formula & space group & system & method & quadrupole coupling eQVzz/h of ⁶⁹Ga [MHz] & net spin on the atom (in its Voronoi cell) [electrons] \\
\hline
wurtzite GaN & P63mc & Ca on Ga's site next to Ca on Ga's site, charge -1, spin 1/2, about Cs symmetry, nucleus: Ga with 4 N at 1.91 to 1.94 Å, 1.91 Å from the atom with the most spin, mean of 2 alike & PBEsol on HSE06 geometries & 9.70 & -0.002 \\
monoclinic Ga$_2$O$_3$ & - & $\mathrm{Mg_{Ga}}$–$\mathrm{Cl_{O}}$ pair, charge +1, spin 1/2, on the O site with 3 Ga at a mean 1.91 Å and the Ga site with 6 O at a mean 2.00 Å, about C1 symmetry, nucleus: Ga with 6 O at 1.93 to 2.09 Å, 2.09 Å from the atom with the most spin & PBEsol on HSE06 geometries & 11.9 & -0.005 \\